HSE06 gives Na2MnF5 (space group P2_1/c, No. 14) a maximum absolute site-projected moment within Mn spheres of 3.29 μ_B. HSE06 predicts that CaRh2O6 (space group P-31m, No. 162) has a maximum absolute site-projected moment within Rh spheres of 0.83 μ_B and a maximum absolute site-projected moment within O spheres of 0.35 μ_B. HSE06 predicts that Ca3Fe2Hf2SiO12 (space group I4_1/acd, No. 142) has a maximum absolute site-projected moment within Fe spheres of 3.82 μ_B and a maximum absolute site-projected moment within O spheres of 0.15 μ_B. HSE06 predicts that Na7Co2O6 (space group Cc, No. 9) has a maximum absolute site-projected moment within Co spheres of 2.77 μ_B and a maximum absolute site-projected moment within O spheres of 0.33 μ_B.